compound	space group	system	functional	number of surviving C vacancies	number of surviving Si vacancies	number of displaced atoms remaining (interstitial, off-site or antisite)	number of same-species replacements	final distance of the primary recoil atom from its original lattice site [angstrom]
SiC	P63mc	recoiling Si atom, 4H polytype, on one of the polytype's inequivalent sites, bonded to 4 C, 192-atom cell at 0 K, kicked about 3° off the line of one of its bonds, away from that neighbour, 69° from pointing at a bonded neighbour, 69° from the c axis, on a line that passes 1.6 Å from the C atom 3.2 Å ahead, one trajectory after a recoil of 24.8 eV	r2SCAN molecular dynamics	0.00	1	1	0.00	3.7